{"compound": "TaSi2", "space_group": "I4/mmm", "method": "r2SCAN", "enthalpy of formation [eV/atom]": -0.38, "experiment": "TaSi2 (P6222): formation enthalpy = -28 kcal/mol (298 K)"}
{"compound": "Tc2ThH6", "space_group": "Pnma", "method": "HSE06", "enthalpy of formation [eV/atom]": -0.32}
{"compound": "CoBe2CuO4", "space_group": "I-4", "method": "r2SCAN+U", "enthalpy of formation [eV/atom]": -1.94}
{"compound": "Ga4Pt", "space_group": "Im-3m", "method": "revTPSS", "enthalpy of formation [eV/atom]": -0.06}